Computed values

formula; space group; case; functional; remark; result; experiment
rock-salt GaP; Fm-3m; -; DFT-LDA; -; "average DOS within approximately ±0.2 eV of the Fermi level 0.518 states/eV per atom; ⟨vF⟩ 8.856 10⁵ m/s; total energy per atom referenced to the wurtzite (B4) structure 348.3 meV atom⁻¹"; -
Ge3C; Pmn21; -; DFT (PBE); -; "average DOS within approximately ±0.2 eV of the Fermi level 0.077 states/eV per atom; shear modulus (VRH average) 68.70 GPa; polycrystalline Young's modulus (Hill) 163.7 GPa; Poisson's ratio from the Hill-averaged bulk and shear moduli 0.191; Vickers hardness (empirical model) 10.37 GPa; longitudinal sound velocity vl (polycrystalline) 5.779 km/s"; -
hexagonal erbium disilicide; -; -3% (0001) biaxial strain; DFT (r2SCAN); doubtful: the run may have ended in a false, metastable or unconverged electronic or spin state; "average DOS within approximately ±0.2 eV of the Fermi level 1.054 states/eV per atom; ⟨vF⟩ 2.064 10⁵ m/s; near-EF spin polarization -58.32 %; maximum site-projected spin moment 2.511 μ_B"; -
1T-platinum diselenide; -; -; DFT (r2SCAN); -; average DOS within approximately ±0.2 eV of the Fermi level 0.134 states/eV per atom; -
W2AlN3; Immm; under 4 GPa pressure; DFT (PBE); -; average DOS within approximately ±0.2 eV of the Fermi level 0.255 states/eV per atom; -
FeMn2Ni; P4/mmm; -; DFT (PBEsol); -; "average DOS within approximately ±0.2 eV of the Fermi level 1.317 states/eV per atom; ⟨vF⟩ 2.730 10⁵ m/s"; -
CuAl; R-3m; -; PBEsol+SOC; -; "average DOS within approximately ±0.2 eV of the Fermi level 0.347 states/eV per atom; ⟨vF⟩ 8.700 10⁵ m/s"; -
Ag7Cd; Cmmm; +1% (010) biaxial strain; DFT-LDA; -; "average DOS within approximately ±0.2 eV of the Fermi level 0.249 states/eV per atom; mean in-plane stress σ∥ (positive = tensile) 0.940 GPa"; -
TaNbN2; Pmm2; under 6 GPa pressure; DFT (PBEsol); -; average DOS within approximately ±0.2 eV of the Fermi level 0.068 states/eV per atom; -
Pt3CuSe4; -; isolated sheet; GFN1-xTB (tight binding); -; average DOS within approximately ±0.2 eV of the Fermi level 0.337 states/eV per atom; -
Ba2HfZrTe6; P-3m1; under 1 GPa pressure; DFT (PBE); -; average DOS within approximately ±0.2 eV of the Fermi level 0.373 states/eV per atom; -
Ti3NiSi4; Pm; uniaxially strained by +1.5% along [010], zero transverse strain; DFT (r2SCAN); -; average DOS within approximately ±0.2 eV of the Fermi level 0.541 states/eV per atom; -
ScSr2VO6; P4/mmm; under 6 GPa pressure; DFT (PBEsol); -; average DOS within approximately ±0.2 eV of the Fermi level 0.116 states/eV per atom; -
Co3Fe; Pm-3m; -; rev-vdW-DF2; -; "average DOS within approximately ±0.2 eV of the Fermi level 1.131 states/eV per atom; ⟨vF⟩ 3.108 10⁵ m/s; near-EF spin polarization -56.23 %; maximum site-projected spin moment 2.526 μ_B"; -
molybdenum disilicide (MoSi2); Fm-3m; -; DFT (PBE); -; "average DOS within approximately ±0.2 eV of the Fermi level 0.821 states/eV per atom; ⟨vF⟩ 4.189 10⁵ m/s; ΔE relative to P6222 808.2 meV atom⁻¹"; -
antimony (Sb); Pm-3m; -; r2SCAN+D3(BJ); doubtful; average DOS within approximately ±0.2 eV of the Fermi level 0.443 states/eV per atom; -
CoPt2Cu; I-4m2; -; WC; -; "average DOS within approximately ±0.2 eV of the Fermi level 1.024 states/eV per atom; ⟨vF⟩ 2.671 10⁵ m/s; near-EF spin polarization -51.79 %; maximum site-projected spin moment 1.819 μ_B"; -
Heusler Ni2MnSn; -; -0.8% (111) biaxial strain; BLYP; -; "average DOS within approximately ±0.2 eV of the Fermi level 0.651 states/eV per atom; ⟨vF⟩ 4.374 10⁵ m/s; near-EF spin polarization -29.88 %; maximum site-projected spin moment 3.524 μ_B"; -
Sn2VSiGe4; Pm; cell parameters taken from Sn2PbSiGe4; DFT-LDA; -; "average DOS within approximately ±0.2 eV of the Fermi level 0.468 states/eV per atom; near-EF spin polarization 66.93 %; maximum site-projected spin moment 0.891 μ_B"; -
TaNbVC2; R3m; +0.75% uniaxial strain along [0001]; DFT (r2SCAN); -; "average DOS within approximately ±0.2 eV of the Fermi level 0.374 states/eV per atom; strain energy Es 0.847 meV atom⁻¹; uniaxial stress (tension positive) 2.907 GPa"; -
Te; C2/m; -; PBE+D3(BJ); -; "average DOS within approximately ±0.2 eV of the Fermi level 0.514 states/eV per atom; ΔE relative to P3121 23.71 meV atom⁻¹"; -
fluorite-type nickel disilicide; -; -2.4% [001] uniaxial strain; DFT (PBE); -; "average DOS within approximately ±0.2 eV of the Fermi level 0.301 states/eV per atom; ⟨vF⟩ 6.773 10⁵ m/s; strain energy Es 2.035 meV atom⁻¹; uniaxial stress (tension positive) -1.827 GPa"; -
PbSiAs2; R3m; -; DFT (PBEsol); -; "average DOS within approximately ±0.2 eV of the Fermi level 0.453 states/eV per atom; ⟨vF⟩ 6.611 10⁵ m/s"; -
TaVC; P3m1; -; DFT (r2SCAN); -; "average DOS within approximately ±0.2 eV of the Fermi level 0.321 states/eV per atom; ⟨vF⟩ 2.941 10⁵ m/s"; -
Li2AuSn; F-43m; +2.4% biaxial strain in the (111) plane, other dimensions held; rev-vdW-DF2; -; "average DOS within approximately ±0.2 eV of the Fermi level 0.267 states/eV per atom; ⟨vF⟩ 10.13 10⁵ m/s; strain energy Es 8.678 meV atom⁻¹; mean in-plane stress σ∥ (positive = tensile) 3.090 GPa"; -
V2HfSi; Fm-3m; +3% [001] uniaxial strain; DFT (PBE); doubtful; "average DOS within approximately ±0.2 eV of the Fermi level 0.977 states/eV per atom; ⟨vF⟩ 1.905 10⁵ m/s"; -
Cu3Au-type HfRh3; -; under 8 GPa pressure; DFT (PBE); -; "average DOS within approximately ±0.2 eV of the Fermi level 0.850 states/eV per atom; ⟨vF⟩ 4.411 10⁵ m/s"; -
TaNbVN3; P-6; +3% (11-20) biaxial strain; DFT (PBE); -; average DOS within approximately ±0.2 eV of the Fermi level 0.211 states/eV per atom; -
CoNiGe2; Pmn21; -; DFT (PBEsol); -; average DOS within approximately ±0.2 eV of the Fermi level 0.369 states/eV per atom; -
Bh CoPt; P-6m2; at 4 GPa; DFT-LDA; -; "average DOS within approximately ±0.2 eV of the Fermi level 0.994 states/eV per atom; ⟨vF⟩ 3.647 10⁵ m/s; near-EF spin polarization -62.89 %; maximum site-projected spin moment 1.840 μ_B"; CoPt (CuAuI type, P4/mmm) at ambient pressure: ordered moment 1.6 μB (for Co, ordered)
InAgTe2; P-421m; +4.5% (100) biaxial strain, out-of-plane dimension fixed; vdW-DF-cx; doubtful; average DOS within approximately ±0.2 eV of the Fermi level 0.298 states/eV per atom; -
MoRe3; P-6m2; -; DFT (PBEsol); -; "average DOS within approximately ±0.2 eV of the Fermi level 1.010 states/eV per atom; ⟨vF⟩ 4.072 10⁵ m/s; ΔE relative to Pmm2 -6.42 meV atom⁻¹"; -